{"compound": "second transition state in the aqueous oxidation of the Si-H bond of SiH3-H by HO2⁻", "system": "3 further explicit waters, etchant at 1 mol/L, multistep oxidation; at this point: H-O forms, Si-H breaks, O-O breaks and H transfer", "method": "B3LYP-D4/C-PCM", "Si(central)–H(leaving) bond length [Å]": 1.631, "imaginary frequency magnitude [cm-1]": 663}
{"compound": "ordered Hf₀.₅Zr₀.₅O₂", "space_group": "Pc", "system": "W_Hf center, +2 charge state, polar o-phase, Hf and Zr ordered on alternate (001) planes", "method": "r²SCAN", "remark": "such values missed their lab check, which had only other elements; the frozen core may make Hf's shifts 10 to 20% too large", "Hf 4f initial-state CLS (binding-energy scale, perfect-crystal reference) of one atom at a distance of 3.5 Å from the defect centre [eV]": 0.29, "Hf 4f initial-state CLS (binding-energy scale, perfect-crystal reference) of one atom at a distance of 3.8 Å from the defect centre [eV]": 0.35}
{"compound": "hexagonal La₂O₃", "system": "C_La center, lowest-energy structure taken separately for each charge", "method": "r²SCAN", "remark": "not checked against measurements", "lowest principal elastic dipole moment at charge +1 and EF = Ev (positive sign: defect expands the lattice) [eV]": -6.2, "middle of the three eigenvalues of the elastic dipole P, charge state q = +1, Fermi level pinned at the VBM, P > 0 for expansion [eV]": -6.2, "largest eigenvalue of the defect force-dipole tensor at charge +1, with the Fermi level at the valence band edge (positive when the defect expands the lattice) [eV]": 7.3}
{"compound": "anatase TiO₂ co-doped with 2 Sc and 1 W on Ti sites per 16 formula units", "system": "most stable configuration found, cell and ions fully relaxed, P4̄m2 symmetry, ideal anatase axes (a ≤ b)", "method": "DFT-LDA", "remark": "not checked against measurements; functionals give different space groups; includes local shifts around the defects", "P_ion (formal charges) [μC/cm²]": 0.0}
{"compound": "WBr₅(a) + BH₂(a) → WBr₄(a) + BH₂Br(a) on a W(110) surface", "method": "harmonic transition-state theory on optB88-vdW//rev-vdW-DF2", "remark": "the same calculation in rev-vdW-DF2 missed its lab check on barriers; only an estimate, as no saddle converged", "common logarithm of the rate constant of the forward reaction in s⁻¹ per site, at 200 °C and unit coverages": 11.4, "common logarithm of the rate constant of the forward reaction in s⁻¹ per site, at 300 °C and unit coverages": 11.8, "common logarithm of the rate constant of the forward reaction in s⁻¹ per site, at 400 °C and unit coverages": 12.1, "lg(k_rev/s⁻¹) at 300 °C, site-normalised, unit coverages": 10.7}
{"compound": "gas-phase reaction CaEt2 → CaEt + Et", "method": "a collision-limit estimate on r2SCAN-D4//PBE0-D3(BJ)", "remark": "not checked against measurements", "log10 k∞ (s⁻¹), upper bound, 200 °C": 0.0, "log10 k∞ (s⁻¹), upper bound, 300 °C": 3.3, "log10 k∞ (s⁻¹), upper bound, 400 °C": 5.6}
{"compound": "the gas-phase reaction TaH3Cp2 → TaH3Cp + Cp", "method": "r2SCAN-D4//PBE0-D3(BJ)", "remark": "not checked against measurements", "enthalpy change for the reaction at 298 K [kJ/mol]": 447.8}
{"compound": "Al-doped Ru(101̄0) (one substitutional dopant, site 4.6 Å below the surface)", "method": "BEEF-vdW on rescaled rev-vdW-DF2 geometries", "remark": "the same calculation in rev-vdW-DF2 missed its lab check on pure metals", "E_f(Al_Ru) with respect to solid Al and Ru [eV]": -0.68}
{"compound": "MoF on Mo(110) with 3.6 preadsorbed F atoms per nm²", "system": "1.12 nm² surface supercell", "method": "rev-vdW-DF2", "shortest Mo(adsorbate)–Mo(surface) bond length [Å]": 2.47, "r(Mo–F) within the adsorbate [Å]": 1.89}
{"compound": "gas-phase dissociative ionization e⁻ + ZrCl3(dmp) → ZrCl2(dmp)⁺ + Cl + 2 e⁻", "system": "dmp: 3-dimethylaminopropyl", "method": "B2GP-PLYP-D3(BJ)//ωB97X-D3(BJ)", "remark": "not checked against measurements", "thermochemical threshold at 0 K [eV]": 10.51}
{"compound": "(Zn, Zr)-codoped w-AlN with Zn on 16.7% and Zr on 16.7% of cation sites", "system": "stress-free, single Al₃₂Zn₈Zr₈N₄₈ special quasirandom structure, lowest-barrier path found without constraints for polarization reversal in 48 formula units", "method": "DFT-LDA", "remark": "not checked against measurements", "polarization reversal barrier [meV per formula unit]": 67.9}
{"compound": "a (001) superlattice of anatase TiO2 and SnO2", "system": "3 and 1 cation planes in turn, stress-free, space group P-4m2, the ideal anatase cell's axes a ≤ b", "method": "DFT-LDA", "remark": "the same calculation in r2SCAN+rVV10 missed its lab check", "soft-mode frequency along the a axis [cm-1]": 121, "soft-mode frequency along the b axis [cm-1]": 121, "c-axis soft-mode frequency [cm-1]": 347, "Δε_soft/ε_ion along a": 0.22, "relative contribution of the soft mode to the lattice dielectric constant along b": 0.22, "proportion of the ionic dielectric response along c arising from the soft phonon": 0.30}
{"compound": "a regular O atom near the interface of amorphous Al2O3 on amorphous InGa3Zn2O8", "system": "3.0 Å into the amorphous Al2O3 from interface 1, total charge +1, reaction: O-H → H on another O, sought towards the channel's middle", "method": "r2SCAN + harmonic transition-state theory", "remark": "one path at one site in one model; only H's modes are counted; no tunnelling; not checked against measurements", "forward-rate isotope ratio, H over D, at T = 125 °C": 4.0, "forward-rate isotope ratio, H over D, at T = 400 °C": 2.5, "reverse H/D kinetic isotope effect at 125 °C": 3.7, "reverse H/D kinetic isotope effect at 400 °C": 2.3}
{"compound": "ZnF2 adsorbed on Rh(111)", "method": "detailed balance with unit sticking on RPBE//rev-vdW-DF2", "remark": "the same calculation in rev-vdW-DF2 missed its lab check on binding energies; some starts fell apart, so it may be short-lived", "log10 of the thermal desorption rate constant k_des in s⁻¹ at 200 °C": 7.9, "log10 of the thermal desorption rate constant k_des in s⁻¹ at 300 °C": 9.1, "log10 of the thermal desorption rate constant k_des in s⁻¹ at 400 °C": 9.8}
{"compound": "pair of neutral P and Ar atoms in vacuum", "system": "lowest-lying state found, classical elastic scattering, repulsive part of the interaction, vs. relative kinetic energy", "method": "scalar-relativistic CCSD(T)", "remark": "not checked against measurements", "transport cross-section σtr at E = 100 eV [Å²]": 3.38, "transport cross-section σtr at E = 300 eV [Å²]": 1.86, "transport cross-section σtr at E = 1000 eV [Å²]": 0.797, "transport cross-section σtr at E = 3000 eV [Å²]": 0.340}
{"compound": "AlN(10-10), with one F on each top Al and one H on each top N", "system": "surface F atom (bonded to Al; level with the surface's top heavy atom; one of 6 alike)", "method": "HSE06 ΔSCF on r2SCAN+rVV10 geometries", "remark": "its lab check passed, but had no case like this", "vacuum-referenced F 1s core-level binding energy calibrated against one experimental peak [eV]": 691.21}
{"compound": "gaseous LiF", "method": "PBE0-D3(BJ)", "electric dipole moment [D]": 6.25, "HOMO level [eV]": -7.91, "calculated HOMO-LUMO energy gap [eV]": 6.85, "ZPE [kJ/mol]": 5.4, "standard entropy S° at 298 K [J/(mol K)]": 200, "strongest IR band position (harmonic) [cm-1]": 907}
{"compound": "wurtzite CoO(0001) with 5.7 bridging OH per nm² (a model of cobalt's native oxide), carrying the product of MoCl5 → MoCl4* + Cl*", "system": "reaction MoCl4* + H2 → MoHCl3* + HCl, 1.40 nm² cell", "method": "optB88-vdW//r2SCAN+rVV10", "remark": "not checked against measurements; other bonds change too; the precursor's own reaction is doubtful; this method nearly closes the oxide's gap", "reaction energy from the separated reactants to the adsorbed products [eV]": 0.48, "ΔE, separated reactants → separated products [eV]": 1.41, "desorption energy of the gaseous by-product [eV]": 0.93}
{"compound": "bixbyite In₂O₃", "system": "Au_In center, charge 0, on the In site with 6 O at 2.13 to 2.23 Å, atom: O with 3 In at 2.05 to 2.11 Å and 1 Au at 2.63 Å, 2.6 Å from the defect", "method": "HSE06 ΔSCF on r2SCAN geometries", "remark": "such values missed their lab check", "binding-energy shift of the O 1s photoemission peak from its position in the defect-free material [eV]": -0.70}
{"compound": "gaseous HOCO⁺", "system": "singlet, cation of: hydroxyformyl radical", "method": "ωB97X-D3(BJ)", "d(O-H) [Å]": 0.987, "shortest C–O bond [Å]": 1.121, "maximum C–O bond length [Å]": 1.222}
{"compound": "H on the O site of an amorphous Al₂O₃ film stacked between Mo(110) electrodes", "system": "0.9 Å from the terminating plane of the electrode at interface 1, local bonding 1 Al + 3 Mo, density per area 8.9×10¹³ cm⁻²", "method": "GGA-PBEsol", "remark": "one site in one model; the defect moves or rebonds away from this site; includes a wider rearrangement of the stack; another form of the defect shifts it differently; only its sign was checked against measurements", "electron Schottky barrier shift (positive if the effective work function rises) [eV]": -0.11}
{"compound": "clean Al(111) surface after uptake of 10.9 O atoms/nm²", "system": "removal of one surface atom as Al(g), surface unit cell of 0.83 nm²", "method": "rev-vdW-DF2//r2SCAN+rVV10", "remark": "not checked against measurements; an upper bound", "energy cost of removal at the easiest site found, with any ligands abstracted from the surface [eV]": 4.92}
{"compound": "otherwise H-saturated Si(110)", "system": "reaction GeH4(g) → GeH3* + H* (dissociative adsorption; GeH3 goes to the Si atom and H to the Ge atom) at two bonded surface atoms (bare Si and bare Ge), surface cell area 1.25 nm²", "method": "rev-vdW-DF2//r2SCAN+rVV10", "remark": "not checked against measurements; one fragment hasn't reached its own site; other bonds change too", "energy of reaction, from isolated reactants to product [eV]": -0.66}
{"compound": "organosilicate glass (SiCOH) with CH2 as a quarter of its bridges (modelled as Si32C16O48H32)", "system": "reaction Si-C + HF → Si-F + H-C of one molecule with one Si-C bond, at one 1.85 Å bond picked as typical, with the attacked Si bonded to 2 O and 2 C, and the leaving C to 2 H and 2 Si at angles of 105°, 109° and 118° to the bond, at the transition state", "method": "r2SCAN+rVV10", "remark": "the glass is a bond-switching model", "magnitude of the imaginary frequency with all other glass atoms fixed [cm-1]": 562, "r(Si_attacked–C_leaving) [Å]": 2.10, "Si(attacked)–F(molecule) distance [Å]": 1.95, "distance of the transferred hydrogen atom from the molecule's fluorine atom [Å]": 1.30, "interatomic distance between the departing C and the migrating H [Å]": 1.25}
{"compound": "layered hexagonal AlN doped with 4.17 cat% B, held flat", "system": "epitaxially strained to the (0001) plane of the wurtzite phase at +2% biaxial strain, single Al₄₆B₂N₄₈ SQS", "method": "DFT-LDA", "remark": "not checked against measurements", "energy above the wurtzite film [meV per formula unit]": 268.7}
{"compound": "bare amorphous Al2O3", "system": "Cl atom (in Cl3Ti; bonded to Ti; Cl-Ti 2.22 Å) of reacted TiCl4 (split into Cl3Ti (on Al and O) and Cl (on Al)), coverage 0.90 per nm²", "method": "r2SCAN+rVV10", "remark": "one small patch, and a learned potential made the glass; other products may be lower", "vertical offset Δz from the highest non-H atom of the pre-adsorption surface [Å]": 1.7}
{"compound": "α-quartz SiO₂", "space_group": "P3₂21", "system": "C_O–Cuᵢ center, charge 0, spin 1/2, about C1 symmetry, nucleus: O with 2 Si at 1.61 Å, 3.36 Å from the atom with the most spin", "method": "r2SCAN on HSE06 geometries", "electric quadrupole interaction constant eQV_zz/h of O-17 [MHz]": -5.30, "integrated spin magnetization in the atom's Voronoi volume [electrons]": 0.010}
{"compound": "amorphous In-Ga-Zn-O (In:Ga:Zn = 3:1:2)", "system": "In atom (with a share of the trapped electrons; neighbours O at 2.15, 2.27, 2.36 and 2.39 Å; nearest metal Zn at 2.91 Å; 2.65 Å from the defect) at interstitial H (charge -1; as a hydroxyl; nearest metals Zn at 2.3 Å, Zn at 2.5 Å, In at 2.6 Å, In at 2.6 Å and In at 2.9 Å)", "method": "LAK ΔSCF on r2SCAN geometries", "remark": "not checked against measurements; a learned potential made the glass; it may ionize in a larger cell; metals trap two of the electrons, and in HSE06 such forms are almost never as stable as charge +1; without the cell's charged background, about 0.2 eV higher per unit of positive charge", "In 3d core-level binding energy shift relative to the In average in the defect-free film [eV]": -0.31}
{"compound": "electron-impact dissociative attachment of GeCl₂Br gas forming GeCl₂ and Br⁻", "method": "CCSD(T)//ωB97X-D3(BJ)", "remark": "not checked against measurements", "thermochemical threshold at 0 K [eV]": -1.94}
{"compound": "diamond cubic Si", "space_group": "Fd-3m", "system": "Ge on Si's site, charge 0, atom: Si with 3 Si at 2.35 Å and 1 Ge at 2.40 Å, 2.4 Å from the defect", "method": "r2SCAN ΔSCF", "remark": "such values missed their lab check; one k-point can split like atoms by about 0.3 eV; the frozen core may make Si's shifts 10 to 20% too large", "binding-energy shift of the Si 2p photoemission peak from its position in the defect-free material [eV]": 0.02, "initial-state component of the silicon 2p XPS chemical shift, referenced to the defect-free host [eV]": 0.05, "final-state relaxation contribution to the Si 2p BE shift from the perfect-lattice value [eV]": -0.03}
{"compound": "N_O defect in melt-quenched amorphous InGaZnO₄ (quench rate: 270 K/ps)", "system": "EF at CBM, vs. ½N₂ and ½O₂, original O-site coordination: 1 Ga (1.82 Å) + 2 In (2.13, 2.18 Å)", "method": "HSE", "remark": "a learned potential made the glass; not checked against measurements, and a related check on crystals missed; a single hole may be bound too weakly; one site in one model", "E^f (q = 0) [eV]": 4.51}
{"compound": "amorphous In-Ga-Zn-O (In:Ga:Zn = 5:1:6)", "system": "In atom (bonded to 6 O; 3.01 Å from the defect) at interstitial H (charge +1; as a hydroxyl; nearest metals Zn at 2.3 Å, In at 2.4 Å, In at 2.5 Å, Zn at 2.6 Å and In at 3.0 Å)", "method": "r²SCAN", "remark": "such values missed their lab check, which had only other elements; a learned potential made the glass; the sign means little, as η is near 1", "¹¹⁵In quadrupolar coupling constant C_Q [MHz]": 202, "ηQ": 0.98}